Calculated properties

r2SCAN+U+rVV10 predicts that vanadium difluoride (P21212) has a density of 4.08 g/cm³ and an energy above competing phases of 13 meV/atom. Experiment gives VF2 (P42/mnm) a density of 3.96 g/cm³ (293 K).
r2SCAN gives Li3MnC (P3m1) a density of 1.92 g/cm³, a cohesive energy of 3.05 eV/atom and a states at Fermi level of 0.407 per eV per atom.
r2SCAN+rVV10 gives Ni2Mn2O5(OH)3 (P1) a density of 5.13 g/cm³, an energy above competing phases of 24 meV/atom, a cohesive energy of 4.61 eV/atom and a states at Fermi level of 0.07 per eV per atom.
r2SCAN predicts that MgCuAs (P63mc) has a density of 5.16 g/cm³ and a cohesive energy of 3.20 eV/atom.
r2SCAN gives Eu2BS3Br (Ama2) a density of 4.16 g/cm³, an energy above competing phases of 96 meV/atom and a cohesive energy of 4.61 eV/atom.
r2SCAN predicts that Li4PtCdGe2 (R3m) has a density of 6.69 g/cm³, an energy above competing phases of 13 meV/atom, a cohesive energy of 3.08 eV/atom and a states at Fermi level of 0.27 per eV per atom.
LDA gives strontium diiodide (C2/m) a density of 3.65 g/cm³. In the lab, SrI2 (Pbca) shows a density of 4.55 g/cm³.
r2SCAN gives Ca4CoO5 (R-3m) a density of 3.89 g/cm³, an energy above competing phases of 61 meV/atom and a cohesive energy of 5.48 eV/atom.
PBE predicts that beryllium tungstate (I41/amd) has a density of 7.71 g/cm³, an energy above competing phases of 133 meV/atom and a cohesive energy of 6.33 eV/atom.
r2SCAN predicts that Na2BeSnS4 (I-4) has a density of 2.79 g/cm³, an energy above competing phases of 41 meV/atom and a cohesive energy of 3.67 eV/atom.
r2SCAN+U gives TlFeO2 (Ima2) a density of 7.47 g/cm³.
r2SCAN predicts that U2Pt2In (P4/mbm) has a density of 14.40 g/cm³, an energy above competing phases of -18 meV/atom, a cohesive energy of 5.74 eV/atom and a states at Fermi level of 1.02 per eV per atom.